Simulation summary

amorphous form of GaF3, top Ga atom (originally bonded to 5 F) carrying 2 NH3, surface unit cell of 1.39 nm² by r2SCAN+rVV10 (remark: one site of one small amorphous model) -> Bader charge q of the gallium atom 2.05 e, total ligand charge from Bader analysis 0.43 e, outward movement of the Ga atom -0.25 Å, shortest bond length between the Ga atom and the surface 1.89 Å, CN of Ga to the surface (remaining bonds, excluding ligands) 3